1. ZrTaV4 in Cm: r2SCAN ΔE<sub>f</sub> 0.0 eV per atom
2. Fe5CoRh2 in P4/mmm: MACE-MPA-0 (machine-learned potential) ΔE<sub>f</sub> 0.0 eV per atom
3. ZnGeSe3 in R-3: revTPSS (remark: doubtful: it includes the strain energy of another functional's geometry) ΔE<sub>f</sub> -0.3 eV per atom
4. ScNaS<sub>2</sub>O<sub>8</sub> in C2/m: r2SCAN ΔE<sub>f</sub> -2.2 eV per atom
5. NiAg in Pmma: MACE-MPA-0 (machine-learned potential) ΔE<sub>f</sub> 0.3 eV per atom
6. LiLaTi<sub>2</sub>O<sub>6</sub> in R3: vdW-DF-C09 (remark: doubtful: it includes the strain energy of another functional's geometry) ΔE<sub>f</sub> -3.4 eV per atom
7. Ti<sub>7</sub>InN<sub>2</sub> in Fm-3m: HSE06 ΔE<sub>f</sub> -0.9 eV per atom
8. Ta<sub>3</sub>Ru<sub>4</sub>Cu in Pmmm: MACE-MPA-0 (machine-learned potential) ΔE<sub>f</sub> -0.3 eV per atom
9. SrCa<sub>2</sub>Sn<sub>4</sub> in Immm: PBEsol ΔE<sub>f</sub> -0.6 eV per atom
10. La<sub>4</sub>Zn<sub>4</sub>Mg<sub>3</sub>In in Pm: r2SCAN ΔE<sub>f</sub> -0.3 eV per atom
11. ZrNi5As in P4/mmm: SevenNet-0 (machine-learned potential) ΔE<sub>f</sub> -0.3 eV per atom
12. NiAlCl<sub>6</sub> in C2/m: rev-vdW-DF2 ΔE<sub>f</sub> -1.2 eV per atom
13. Pb<sub>2</sub>ZrSnO<sub>6</sub> in Pmm2: r2SCAN+rVV10 (remark: doubtful: it includes the strain energy of another functional's geometry) ΔE<sub>f</sub> -2.2 eV per atom
14. Zn<sub>2</sub>Cd<sub>2</sub>S<sub>2</sub>SeTe in Ama2: PBEsol ΔE<sub>f</sub> -0.6 eV per atom
15. Ti<sub>3</sub>AlC in Pm-3m: r2SCAN ΔE<sub>f</sub> -0.7 eV per atom
16. Mn<sub>2</sub>Co<sub>3</sub>Zn in P-3m1: PBEsol ΔE<sub>f</sub> 0.0 eV per atom
17. Ti4CrN5 in R-3m: PBEsol ΔE<sub>f</sub> -1.7 eV per atom
18. Be<sub>2</sub>ZnCd<sub>5</sub>S<sub>8</sub> in C2: HSE06 ΔE<sub>f</sub> -0.8 eV per atom
19. YFe<sub>2</sub>Al<sub>2</sub> in I4/mmm, spin-polarized, FM: LDA (remark: doubtful: it includes the strain energy of another functional's geometry) ΔE<sub>f</sub> -0.2 eV per atom
20. MnFe in P-6m2, P-6m2 order with 64% unlike pairs: r2SCAN ΔE<sub>f</sub> 0.1 eV per atom
21. MoPtGa in Cmmm: OFR2 (remark: doubtful: it includes the strain energy of another functional's geometry) ΔE<sub>f</sub> -0.2 eV per atom
22. WHfS<sub>2</sub>Se<sub>2</sub> in P3m1: MACE-MPA-0 (machine-learned potential) (remark: doubtful: it includes the strain energy of another functional's geometry) ΔE<sub>f</sub> -0.9 eV per atom
23. Sn<sub>2</sub>Cd<sub>2</sub>SeTe<sub>3</sub> in R-3m: MS-B86bl (remark: doubtful: it includes the strain energy of another functional's geometry) ΔE<sub>f</sub> -0.3 eV per atom
24. NbSi<sub>2</sub>O<sub>6</sub> in P-31m: mBEEF ΔE<sub>f</sub> -2.7 eV per atom